Q: What does r²SCAN ΔSCF on r²SCAN+rVV10 geometries give for an N atom (bonded to 3 Si) of intact adsorbed trisilylamine on bare monoclinic-phase HfO2 (001) substrate (θ = 0.95 nm⁻²) (remark: not checked against measurements; the surface is metastable, as it has a lower form; at best metastable, as a reacted form is lower; a bond of the surface opens)?
A: The N 1s binding energy shift relative to N bonded to 3 Si in gas-phase SiH3(NSi2H6) is -0.56 eV, the N 1s CLS in the initial-state approximation, relative to N bonded to 3 Si in an isolated SiH3(NSi2H6) molecule is 0.59 eV and the final-state effect on the N 1s core-electron binding energy shift from N bonded to 3 Si in gaseous SiH3(NSi2H6) is -1.15 eV.

Task: estimate the PBEsol ΔSCF on r²SCAN+rVV10 geometries result for an N atom (in C8H24N4Ta; bonded to 2 C and Ta; N-C 1.44 to 1.46 Å, N-Ta 2.00 Å; one of 3 alike) of reacted Ta(NMe2)5 (split into C8H24N4Ta (on Ge) and C2H6N (on Ge)) on clean Ge(100)-p(2×2) with buckled dimers (θ = 0.78 nm⁻²) (remark: not checked against measurements; other products may be lower).
Answer: ΔBE(N 1s) referenced to N with 2 C neighbors and one Ta neighbor in gaseous Ta(NMe2)5, 5-atom average 0.11 eV